First-principles data

Ti2Ge (space group P4/nmm) by r2SCAN meta-GGA => mean Bader atomic volume of titanium 12.3 Å³, mean Bader atomic volume of germanium 24.5 Å³
Ba6Pt3Ag (space group P21/m) by r2SCAN meta-GGA => mean Bader atomic volume of barium 33.8 Å³, mean Bader atomic volume of platinum 44.4 Å³, mean Bader atomic volume of silver 47.7 Å³
BiSb$_7$Te$_{12}$ (space group C2/m, No. 12) by r2SCAN+rVV10 => mean Bader atomic volume of bismuth 26.9 Å³, mean Bader atomic volume of antimony 25.8 Å³, mean Bader atomic volume of tellurium 37.9 Å³
ZnGa$_3$ON$_3$ (space group P1, No. 1) by r2SCAN meta-GGA => mean Bader atomic volume of zinc 10.7 Å³, mean Bader atomic volume of gallium 9.3 Å³, mean Bader atomic volume of oxygen 13.1 Å³, mean Bader atomic volume of nitrogen 13.7 Å³
Ti$_3$Au$_2$Al (space group P4/mmm, No. 123) by r2SCAN meta-GGA => mean Bader atomic volume of titanium 11.7 Å³, mean Bader atomic volume of gold 22.5 Å³, mean Bader atomic volume of aluminum 19.9 Å³
Hf$_2$FeZn (space group P4/mmm, No. 123) by r2SCAN meta-GGA => mean Bader atomic volume of hafnium 15.3 Å³, mean Bader atomic volume of iron 18.0 Å³, mean Bader atomic volume of zinc 19.0 Å³
PrCo₂Al₈ (space group Pbam) by r2SCAN meta-GGA => mean Bader atomic volume of praseodymium 21.0 Å³, mean Bader atomic volume of cobalt 30.6 Å³, mean Bader atomic volume of aluminum 11.9 Å³
RbMg$_4$BiSb$_2$ (space group P4/mmm, No. 123) by r2SCAN+rVV10 => mean Bader atomic volume of rubidium 32.3 Å³, mean Bader atomic volume of magnesium 8.1 Å³, mean Bader atomic volume of bismuth 59.4 Å³, mean Bader atomic volume of antimony 63.6 Å³